In$_{4}$B$_{2}$As$_{3}$Sb$_{3}$ (P3m1, no. 156), with the lattice vectors of Ga$_{4}$B$_{2}$As$_{3}$Sb$_{3}$ by sX-LDA -> calculated energy gap 0.00 eV
AlBN$_{2}$ (P$\bar{4}$m2, no. 115), (110)-plane biaxial strain: +1.5%, cell clamped out of plane by DFT-HSE06 -> calculated energy gap 4.43 eV
Sr$_{2}$CaMgO$_{4}$ (I$\bar{4}$m2, no. 119) by GW (G0W0 from HSE06) -> calculated energy gap 5.94 eV
Cd$_{5}$OTe$_{4}$ (I$\bar{4}$m2, no. 119) by RS-DDH -> calculated energy gap 1.11 eV
NbTi$_{2}$C$_{2}$N (P3m1, no. 156) by DFT-HSE06 -> calculated energy gap 0.00 eV
NaIO3 (R3c) by optPBE-vdW -> calculated energy gap 2.70 eV
NaZnSeH (R$\bar{3}$m, no. 166) by DSH -> calculated energy gap 4.27 eV
Zn$_{2}$SiO$_{4}$ (I$\bar{4}$2m, no. 121), uniaxially strained by +0.5% along [001] by DFT (LDA) -> calculated energy gap 3.02 eV; vs observed: unstrained Zn2SiO4 (willemite, R-3): band gap = 5.4 eV
InY2AlN4 (I-4) by GW (G0W0 from PBE) -> calculated energy gap 2.64 eV
ZrTiSe$_{4}$ (P2/m, no. 10), under biaxial strain of +3% in the (100) plane by vdW-DF2 (remark: doubtful: so small a gap may close between the k-points) -> calculated energy gap 0.05 eV
Mg$_{2}$GaSi (Amm2, no. 38), uniaxially strained by -2.25% along [100] by DFT-r2SCAN -> calculated energy gap 0.00 eV
Zn6Te5S (Cm), -1% biaxial strain in the (001) plane by TASK -> calculated energy gap 2.09 eV